crystal	symmetry	case	theory	result
Y3Ag2Si4	C2/m, no. 12	antimony on the silicon site (next to 2 Ag and 1 Si), site fraction 1/12	r2SCAN	lattice parameter along the a axis 10.80 Å; b lattice parameter 4.274 Å; unit-cell edge length c 8.265 Å; avg. dopant–NN distance (3 neighbors) 2.609 Å; per-atom volume change ΔV/V0 1.920 %
MgCuO2	Cmme, no. 67	-	r2SCAN	lattice parameter along the a axis 6.026 Å; b lattice parameter 8.224 Å; unit-cell edge length c 3.024 Å
paraelectric BaAl2O4	-	hydrogen on the oxygen site (5-fold site), site fraction 1/24	r2SCAN	lattice parameter along the a axis 5.245 Å; unit-cell edge length c 8.727 Å; avg. dopant–NN distance (2 neighbors) 1.795 Å; per-atom volume change ΔV/V0 -0.291 %
orthorhombic PtSi	Pnma	Cu substituting for Pt, 1 in 16	r2SCAN	lattice parameter along the a axis 5.591 Å; b lattice parameter 3.605 Å; unit-cell edge length c 5.945 Å; avg. dopant–NN distance (10 neighbors) 2.630 Å; per-atom volume change ΔV/V0 -0.621 %